## NaAlB2O5 (space group P1)
r²SCAN+rVV10 results
ε_s: 7